DFT-r2SCAN run on monoclinic hafnium dioxide (P2_1/c), Ta_i defect, q = +3 (remark: the ground state's spin is unsure) finished: O Bader charge averaged over 2 atoms located 2.0 Å from the center of the defect = -1.31 e, O Bader charge averaged over 3 atoms located 2.1 Å from the center of the defect = -1.30 e, Bader charge of one O atom 2.3 Å from the defect center = -1.35 e, Bader charge of one O atom 2.4 Å from the defect center = -1.35 e, Bader charge of one Hf atom 2.5 Å from the defect center = 2.33 e, Hf Bader charge averaged over 2 atoms located 2.9 Å from the center of the defect = 2.59 e
DFT-r2SCAN run on hexagonal lanthanum(III) oxide, Zr_La-F_O complex, charge q = 0, host site O (CN 6, d(O–La) = 2.73 Å) finished: Bader charge of one O atom 4.3 Å from the defect center = -1.37 e, Bader charge of one La atom 5.1 Å from the defect center = 2.08 e
DFT-r2SCAN run on alpha-aluminium oxide, V_O-Hf_Al complex, q = +1 (remark: the vacancy's electrons may be shared out unevenly) finished: Bader charge of one O atom 2.2 Å from the defect center = -1.58 e, Bader charge of one O atom 2.3 Å from the defect center = -1.58 e, Bader charge of one Al atom 2.3 Å from the defect center = 2.45 e, Bader charge of one Al atom 2.4 Å from the defect center = 2.31 e, O Bader charge averaged over 2 atoms located 2.4 Å from the center of the defect = -1.54 e, Bader charge of one Al atom 2.6 Å from the defect center = 2.45 e
DFT-r2SCAN run on wurtzite BeO (P63mc), Li on Be's site, charge -1, atom: O with 3 Be at 1.58 Å and 1 Li at 1.81 Å, 1.8 Å from the defect finished: QTAIM atomic charge of O in the ground state = -1.69 e, defect-induced change in the Bader charge on oxygen = 0.03 e
r2SCAN on r2SCAN+rVV10 geometries run on GaN(0001), with OH on three in four of the top Ga atoms and H2O on the rest, surface O atom (bonded to H and Ga; accepting an H bond from N, donating an H bond to O; level with the adsorbate-free surface's top heavy atom) beside reacted SiMe3(NMe2) (turned into C5H16NSi (with H from the slab, with no bond to the surface)), coverage 0.95 per nm² (remark: the slab has an unscreened polarization field; the surface is metastable, as it has a lower form; other products may be lower) finished: atoms-in-molecules (AIM) charge on O in the ground state = -1.31 e, Bader charge on core-ionised O, counting the hole's positive charge = -0.81 e
r2SCAN on r2SCAN+rVV10 geometries run on bare Co(0001), O atom (bonded to C; one of 3 alike) of intact adsorbed W(CO)6, coverage 1.19 per nm² (remark: at best metastable, as a reacted form is lower; a charge-transfer final state, so the main line may lie higher) finished: Bader charge on core-ionised O, counting the hole's positive charge = -0.72 e, ΔN_Bader of the adsorbate (core-hole state minus ground state, overestimates charge transfer) = 0.87
DFT-r2SCAN run on c-indium sesquioxide, W_In-Al_In complex, defect charge +3, In site with CN = 6, host d(In–O) = 2.13–2.23 Å finished: O QTAIM charge (single atom, 2.9 Å from the defect centre, higher-valued of 2 site types there) = -1.20 e, Bader charge of one In atom 2.9 Å from the defect center = 1.94 e, Bader charge of one In atom 3.1 Å from the defect center = 1.94 e, Bader charge of one O atom 3.2 Å from the defect center = -1.43 e, Bader charge of one O atom 3.5 Å from the defect center = -1.19 e, Bader charge of one O atom 3.6 Å from the defect center = -1.36 e
r2SCAN on r2SCAN+rVV10 geometries run on α-cristobalite SiO2(101) with 4.9 single silanols per nm², surface O atom (bonded to H and Si, and to Mn of the adsorbate; donating an H bond to O; 0.1 Å above the adsorbate-free surface's top heavy atom) beside the adsorbed product of the step O-Mn(EtCp)* + HCOOH → O-Mn(O2CH)* + EtCpH (earlier: Mn(EtCp)2 binds at O-H and loses EtCp as EtCpH), coverage 0.61 per nm² (remark: the product may have lower forms) finished: atoms-in-molecules (AIM) charge on O in the ground state = -1.52 e, Bader charge on core-ionised O, counting the hole's positive charge = -0.87 e